DFT results

Task: estimate the r²SCAN molecular dynamics result for one impact of a neutral 25 eV Xe atom on p(2×2)-reconstructed clean Si(100) with buckled dimers (target at 0 K, bombarded at normal incidence, line of incidence 1.79 Å from Si in the surface plane and 0.84 Å from Si 1.4 Å beneath it, depth zero at the highest host atom, negative on the vacuum side) (remark: one trajectory, not a mean).
Answer: E_kin of the slab at 1.3 fs 0.00 eV, E_kin of the slab at 11.6 fs 0.00 eV, E_kin of the slab at 22.3 fs 0.01 eV, E_kin of the slab at 33.2 fs 0.14 eV, E_kin of the slab at 44.5 fs 0.73 eV and E_kin of the slab at 56.5 fs 2.43 eV

Q: What does r²SCAN molecular dynamics give for one impact of a neutral 25 eV Kr atom on amorphous SiO2 with 4.1 Si-CH3 per nm² (0° incidence, line of flight 0.98 Å from a H atom sitting 1.2 Å above the top and 1.54 Å from another H atom sitting 1.4 Å above the top, T_slab = 0 K, depths below the topmost host atom (negative above)) (remark: the total energy wasn't well conserved; one trajectory, not a mean; a learned potential made the glass)?
A: The E_kin of the slab at 50.8 fs is 6.49 eV, the E_kin of the slab at 64.5 fs is 6.26 eV, the E_kin of the slab at 174.6 fs is 8.78 eV, the E_kin of the slab at 349.4 fs is 7.44 eV, the E_kin of the slab at 489.4 fs is 5.68 eV and the E_kin of the slab at 668.7 fs is 4.50 eV.

Task: estimate the r²SCAN molecular dynamics result for one impact of a neutral 5 eV Cl atom on bare a-InGaZnO4 surface (normal incidence, aimed 0.1 Å from the highest In atom, on a line passing 1.69 Å from O at the top and 0.10 Å from In 1.2 Å below the top, slab at 0 K, depth measured below the host's highest atom, negative above it) (remark: one trajectory, not a mean; a learned potential made the glass).
Answer: E_kin of the slab at 91.3 fs 1.64 eV, E_kin of the slab at 130.3 fs 1.27 eV, E_kin of the slab at 171.7 fs 2.35 eV and E_kin of the slab at 212.1 fs 1.51 eV

Q: What does r²SCAN molecular dynamics give for one impact of a neutral 15 eV Ar atom on bare a-Al2O3 surface (impinging along the normal 0.1 Å from the top atom (O), path 0.10 Å from O at the top and 1.49 Å from Al sunk 0.5 Å below the top, 0 K substrate, depth positive below the host's top atom, negative above) (remark: the total energy wasn't well conserved; one trajectory, not a mean; a learned potential made the glass)?
A: The E_kin of the slab at 1.3 fs is 0.00 eV, the E_kin of the slab at 8.9 fs is 0.00 eV, the E_kin of the slab at 16.7 fs is 0.11 eV, the E_kin of the slab at 23.8 fs is 2.25 eV, the E_kin of the slab at 27.8 fs is 5.33 eV and the E_kin of the slab at 56.1 fs is 6.94 eV.

Q: What does r²SCAN molecular dynamics give for one impact of a neutral 75 eV Ar atom on fluorinated (-111) surface of monoclinic HfO2 with 18.3 fluorine atoms per square nanometer (incident along the normal, aimed at a point 0.1 Å from the middle of the widest gap between the top atoms, on a line that passes 1.73 Å from F 1.0 Å above the top and 1.85 Å from F 0.3 Å above the top, slab at 0 K, depths below the host's highest atom, negative above it) (remark: one trajectory, not a mean)?
A: The E_kin of the slab at 483.7 fs is 10.28 eV.

Task: estimate the r²SCAN molecular dynamics result for one impact of a neutral 25 eV He atom on pristine tungsten (100) surface (projectile launched perpendicular to the surface, aimed to miss one top-layer tungsten atom by 1.81 Å and another by 1.89 Å, 0 K target, depths taken from the highest host atom, negative above it) (remark: the total energy wasn't well conserved; one trajectory, not a mean).
Answer: E_kin of the slab at 12.2 fs 0.04 eV, E_kin of the slab at 14.5 fs 0.20 eV, E_kin of the slab at 24.6 fs 0.93 eV, E_kin of the slab at 38.6 fs 3.65 eV, E_kin of the slab at 75.2 fs 4.35 eV and E_kin of the slab at 122.8 fs 5.34 eV

Q: What does r²SCAN molecular dynamics give for one impact of a neutral 25 eV Ar atom on bare Cu(100) (incident along the normal, aimed at a point 0.1 Å from the highest Cu atom, on a line that passes 0.10 Å from Cu at the top and 1.69 Å from Cu 1.8 Å below the top, slab at 0 K, depths below the host's highest atom, negative above it) (remark: one trajectory, not a mean)?
A: The E_kin of the slab at 45.6 fs is 14.91 eV, the E_kin of the slab at 63.2 fs is 12.37 eV, the E_kin of the slab at 79.6 fs is 11.54 eV, the E_kin of the slab at 95.6 fs is 10.14 eV, the E_kin of the slab at 136.8 fs is 5.67 eV and the E_kin of the slab at 513.5 fs is 3.05 eV.

Q: What does r²SCAN molecular dynamics give for one impact of a neutral 25 eV Ne atom on β-Si3N4(0001), bare and reconstructed (normal impact, in-plane distance from the aim point 1.78 Å for N (depth 0.8 Å) and 0.46 Å for Si (depth 1.9 Å), sample at 0 K, depths referenced to the topmost host atom, negative outward) (remark: one trajectory, not a mean)?
A: The E_kin of the slab at 115.8 fs is 7.12 eV and the E_kin of the slab at 157 fs is 5.44 eV.

Task: estimate the r²SCAN molecular dynamics result for one impact of a neutral 25 eV Ar atom on free monolayer of h-BN (incident along the normal, on a line that passes 0.08 Å from N at the top and 1.38 Å from B at the top, slab at 0 K, depths below the host's highest atom, negative above it) (remark: one trajectory, not a mean).
Answer: E_kin of the slab at 1.2 fs 0.00 eV, E_kin of the slab at 7.1 fs 0.00 eV, E_kin of the slab at 13 fs 0.12 eV, E_kin of the slab at 20.6 fs 4.80 eV, E_kin of the slab at 42.1 fs 7.66 eV and E_kin of the slab at 82.1 fs 10.38 eV

Q: What does r²SCAN molecular dynamics give for one impact of a neutral 15 eV Ar atom on GaN(0001) with 75% of a monolayer of Cl, counted per top Ga atom (θ = 0° from the surface normal, impact parameter b = 1.42 Å (Cl, height 1.8 Å) and 0.16 Å (Ga, depth 0.1 Å), T_slab = 0 K, depth = 0 at the topmost host atom, negative above) (remark: one trajectory, not a mean)?
A: The E_kin of the slab at 1.3 fs is 0.00 eV, the E_kin of the slab at 8.9 fs is 0.00 eV, the E_kin of the slab at 16.6 fs is 0.01 eV, the E_kin of the slab at 24.7 fs is 0.39 eV, the E_kin of the slab at 30.3 fs is 1.60 eV and the E_kin of the slab at 34.4 fs is 3.00 eV.